## ZnTaVO6 (Cm)
HSE06 results
atomic volume: 12 Å³/atom

## MnCoNi₂ (Pmmm, no. 47), biaxial ε∥ = +0.75%, (001) plane
PBEsol results
atomic volume: 11 Å³/atom

## CaEuFe4Si4 (Cmmm), -2% biaxial strain in the (010) plane
PBEsol results
atomic volume: 15 Å³/atom

## titanium(IV) carbide (TiC) (P6̄m2, no. 187)
WC results
electronic DOS in a window of about ±0.2 eV centered on the Fermi energy: 0.201 states/eV per atom
average band velocity magnitude at EF: 2.433 10⁵ m/s
energy relative to the rock-salt phase: 698.2 meV atom⁻¹

## Ba₂ScO₄ (I4/mmm, no. 139)
SevenNet-l3i5 (machine-learned potential) results
frequency of the lowest Γ-point optical mode (negative values denote imaginary frequencies): 72.94 cm-1

## Mg2NF (I41/amd)
r2SCAN+D3(BJ) results
calculated minimum direct band gap: 3.075 eV

## Ta2Ir (I4/mmm)
MN12-L results
calculated band gap: 0.0 eV

## Li3TaNb2Co3Al3 (P1)
SevenNet-0 (machine-learned potential) results
G_Hill: 28.88 GPa
polycrystalline Young's modulus (Hill): 80.97 GPa
highest Gamma-point phonon wavenumber of the calculated cell: 542.7 cm-1
energy measured from that of the Imm2 ordering with an unlike-pair fraction of 100%: 27.71 meV atom⁻¹
isotropic Poisson ratio (VRH): 0.402
isotropic aggregate VP: 5.179 km s⁻¹

## HfTaC₂ (R3̄m, no. 166), biaxial ε∥ = -2%, (101̄0) plane
PBEsol results
calculated band gap: 0.0 eV

## Nb₂VW₃ (P4/mmm, no. 123)
MACE-MPA-0 (machine-learned potential) results
frequency of the lowest Γ-point optical mode (negative values denote imaginary frequencies): 74.57 cm-1

## Sc₄Si₅Ge₃ (Cm, no. 8)
r²SCAN results
atomic volume: 17 Å³/atom

## Nb₂CN (P3̄m1, no. 164)
LDA results
electronic DOS in a window of about ±0.4 eV centered on the Fermi energy: 0.405 states/eV per atom